Simulation summary

At the r2SCAN+U level, Sr3Fe2TeO9 (P-3c1) shows a magnetic moment of 0.00 Bohr magnetons per atom.
According to r2SCAN, WMnIr₆ (P4/mmm, no. 123) has a magnetic moment of 0.45 Bohr magnetons per atom.
At the r2SCAN level, Na₂Ni₂TiS₄ (C2/m, no. 12) shows a magnetic moment of 0.18 Bohr magnetons per atom.
According to r2SCAN, ScZr₂Co₃ (P-3m1, no. 164) has a magnetic moment of 0.37 Bohr magnetons per atom.
According to r2SCAN+U, RbCeF₄ (Pnma, no. 62) has a magnetic moment of 0.17 Bohr magnetons per atom.
At the r2SCAN+rVV10 level, Tl₃Ce₃US₈ (R-3m, no. 166) shows a magnetic moment of 0.33 Bohr magnetons per atom.
According to r2SCAN, Co₃GeSe₅ (P2/m, no. 10) has a magnetic moment of 0.12 Bohr magnetons per atom.
At the r2SCAN level, Ce₄O₄Se₃ (C2/m, no. 12) shows a magnetic moment of 0.34 Bohr magnetons per atom.
At the r2SCAN level, Co₃Ga (Fm-3m, no. 225) shows a magnetic moment of 1.25 Bohr magnetons per atom.
At the r2SCAN+U+rVV10 level, KV₂Br₈ (C2/m, no. 12) shows a magnetic moment of 0.27 Bohr magnetons per atom.
According to r2SCAN+rVV10, Ba₂MnNpS₅ (Cmc2₁, no. 36) has a magnetic moment of 0.00 Bohr magnetons per atom.
According to r2SCAN+rVV10, Cs₄Sc₃NpSe₈ (R-3m, no. 166) has a magnetic moment of 0.25 Bohr magnetons per atom.
At the r2SCAN+rVV10 level, RbPuSnI₆ (P312, no. 149) shows a magnetic moment of 0.56 Bohr magnetons per atom.
According to r2SCAN, HfCo₄P₂ (P4₂/mnm, no. 136) has a magnetic moment of 0.00 Bohr magnetons per atom.
At the r2SCAN level, CrAsTe (Pca2₁, no. 29) shows a magnetic moment of 1.00 Bohr magnetons per atom.
According to r2SCAN+rVV10, Na₄La₂Br₉ (P-3c1, no. 165) has a magnetic moment of 0.07 Bohr magnetons per atom.